wurtzite GaAs (P6_3mc, No. 186) / LDA / hole effective mass (harmonic mean over directions): 0.090 m_e / median energy of optical transitions: 3.666 eV [measured: GaAs (F-43m): hole mass = 0.5 m_e (298 K)]
trigonal Sr2MgH6 (P-3m1, No. 164), +1% axial strain in the [11-20] direction / r2SCAN (remark: doubtful) / hole effective mass (harmonic mean over directions): 0.550 m_e
orthorhombic YTaIr2Sb2 (Pmn2_1, No. 31) / PBEsol / hole effective mass (harmonic mean over directions): 0.726 m_e
AuScSe2 (P3m1), on the lattice of AgScSe2 / MGGAC (remark: doubtful) / hole effective mass (harmonic mean over directions): 0.422 m_e
orthorhombic W3MoS8 (Imm2, No. 44), (010) biaxial strain, ε = -3% / rev-vdW-DF2 / hole effective mass (harmonic mean over directions): 0.889 m_e / E(ε) − E(0): 31.50 meV atom⁻¹ / mean biaxial stress (tension positive): -9.667 GPa
C6H18N8O6S2 (P-1) / rVV10 (remark: doubtful: the cell isn't fully relaxed) / hole effective mass (harmonic mean over directions): 6.818 m_e
triclinic C10H4Cl2N2S (P-1, No. 2), P = 6 GPa / r²SCAN+D3(BJ) (remark: doubtful) / hole effective mass (harmonic mean over directions): 0.895 m_e
monoclinic Be2Br3I (Cm, No. 8) / r²SCAN+D3(BJ) / hole effective mass (harmonic mean over directions): 2.660 m_e